| crystal | space group | theory | bulk modulus [GPa] | expt. |
|---|---|---|---|---|
| zinc blende ZnTe | - | AFQMC | 51 | bulk modulus = 51 GPa (cubic ZnS type, mean cation polyhedral modulus, equals crystal's by symmetry) |
| InGa2AlAsSb3 | Cm | DFT (PBEsol) | 53 | - |
| InGaNBi | Pmn21 | PET-OMat-S (machine-learned potential) | 57 | - |
| PtRhCuAl3 | Pmm2 | PET-OMAD-S (machine-learned potential) | 136 | - |